Calculated properties

Formula	System	Method	Remark	Theoretical mean height above the valence band edge of the minority-spin impurity band in the forbidden gap [eV]	Theoretical minority-spin in-gap impurity band minimum (energy above the VBM) [eV]	Theoretical upper limit of the minority-spin band of impurity gap states above the valence-band maximum (VBM) [eV]	in-gap impurity band (IB) occupancy for minority spin [%]	Dopant (Ce) contribution to the spin-minority defect band in the gap [%]	Contribution from the neighbours of Ce to the impurity band in the band gap (minority spin) [%]
cerium-doped Ga2O3 in the α (R-3c) phase (Ce on 3.12% of Ga sites, 1.3×10²¹ Ce atoms per cm³)	periodic charge-neutral doping, pristine r2SCAN lattice constants, SOC not included	r2SCAN meta-GGA	not checked against measurements; dopant states pin the Fermi level, so the carrier count is an estimate; the valence band edge is ill-defined	0.18	0.03	0.27	100	7	45